Calculations on the neutral V_Ni defect (9-fold site) in ScNiAl in P31m (27-atom cell) with MVS yield an electronic DOS in a window of about ±0.4 eV centered on the Fermi energy of 0.648 states/eV per atom.